Co5Zr (F-43m)
functional: DFT (PBEsol)
lattice constant a: 6.626 Å
density: 8.811 g/cm³
mean distance to the nearest neighbour: 2.465 Å
shortest distance from Co to another atom: 2.324 Å

Al6NbTa (P4/mmm)
functional: r2SCAN meta-GGA
lattice constant a: 3.835 Å
lattice constant c: 8.542 Å
density: 5.761 g/cm³
mean distance to the nearest neighbour: 2.711 Å

Co8Ta (I4/mmm)
functional: DFT (PBEsol)
lattice constant a: 7.498 Å
lattice constant c: 3.516 Å
density: 10.96 g/cm³
mean distance to the nearest neighbour: 2.398 Å

Ni2NbTaSi2 (Pmn21), at p = 12 GPa
functional: r2SCAN meta-GGA
lattice constant a: 3.614 Å
lattice constant b: 6.097 Å
lattice constant c: 6.917 Å
density: 9.748 g/cm³
mean distance to the nearest neighbour: 2.360 Å
shortest distance from Si to its first shell of neighbours: 2.244 Å

ruthenium tetroxide (C2/c)
functional: r2SCAN+D3(BJ)
lattice constant a: 9.142 Å
lattice constant b: 4.307 Å
lattice constant c: 8.270 Å
density: 3.768 g/cm³
mean distance to the nearest neighbour: 1.688 Å
β of the conventional cell: 116.7 °
measured: density = 3.29 g/cm³ (monoclinic, relative density)

W2NiCoP4 (P-3m1), at p = 1.5 GPa
functional: r2SCAN meta-GGA
lattice constant a: 3.302 Å
lattice constant c: 11.13 Å
density: 9.622 g/cm³
mean distance to the nearest neighbour: 2.312 Å
shortest distance from Co to its first shell of neighbours: 2.243 Å
longest distance from Co to its first shell of neighbours: 2.243 Å

Ba4Pd4Li3AgZn4 (R3m)
functional: r2SCAN meta-GGA
lattice constant a: 9.009 Å
lattice constant c: 16.79 Å
density: 5.764 g/cm³
mean distance to the nearest neighbour: 2.740 Å

Ni3Sb4 (C2/m)
functional: r2SCAN meta-GGA
lattice constant a: 12.31 Å
lattice constant b: 4.011 Å
lattice constant c: 5.476 Å
density: 8.437 g/cm³
mean distance to the nearest neighbour: 2.590 Å
β of the conventional cell: 105.2 °